At the r2SCAN meta-GGA level, Nb3Cr2Ru (P4/mmm, no. 123) shows an EFG tensor eigenvalue Vzz for Cr of 1.37 ×10²¹ V/m², an asymmetry parameter of the electric field gradient at Cr of 0.00, a size of the Cr NMR quadrupolar coupling CQ of 4.98 MHz, a highest-frequency Cr NQR line of 2.49 MHz, an EFG tensor eigenvalue Vzz for Ru of -2.29 ×10²¹ V/m² and an asymmetry parameter of the electric field gradient at Ru of 0.00. At the r2SCAN meta-GGA level, SrMgAg2 (P63/mmc, no. 194) shows an ε2^inter(3 eV) of 2.9 and an ε2^inter(5 eV) of 3.5. According to r2SCAN meta-GGA, NbPtB (Cmcm, no. 63) has a bare Drude plasma energy of 4.71 eV, a lowest of the three principal unscreened plasma energies of 3.08 eV, a lowest plasmon frequency of 18.54 eV, an absorptance averaged over the solar spectrum in the opaque limit of 41 %, a luminous transmittance of a 10 nm thick film of 17 % and a width of the hyperbolic frequency range of 0.00 eV. According to r2SCAN meta-GGA, LaMg4Ir2 (P42/mnm, no. 136) has a V/N of 20.4 Å3/atom. At the r2SCAN+rVV10 level, BaLaAuTeSe2 (Cmcm, no. 63) shows a mean net atomic charge of Ba from Bader analysis of 1.45 e, a mean net atomic charge of La from Bader analysis of 1.80 e, a mean net atomic charge of Au from Bader analysis of -0.34 e, a mean net atomic charge of Te from Bader analysis of -0.78 e and a mean net atomic charge of Se from Bader analysis of -1.06 e. At the r2SCAN meta-GGA level, Li5NpS6 (C2/m, no. 12) shows a magnetization M of 0.00 μ_B/atom. According to r2SCAN meta-GGA, TiRh (Cmmm, no. 65) has a Ti 3d PDOS at EF (states/eV/Ti atom) of 1.28 and a Rh 4d PDOS at EF (states/eV/Rh atom) of 0.42. According to r2SCAN meta-GGA, MgPd7Cu4 (P-1, no. 2) has a V/N of 14.0 Å3/atom.